First-principles data

B2 CoAl in Pm-3m (-1% uniaxial strain along [001]) was studied in optB88-vdW, where its volume per atom equals 11 Å³ per atom.
Within PBEsol, tetragonal ordered Sc0.5In0.5N in P-4m2, tetragonal (-1.2% uniaxial strain along [001]) is found to have a cell parameter a of 3.511 Å, a length of lattice vector c of 4.777 Å, a ρ_calc of 5.296 g/cc, an avg. NN distance rNN of 2.105 Å, a minimum distance from N to its nearest neighbors of 2.087 Å and a first-shell N bond distance (max.) of 2.160 Å.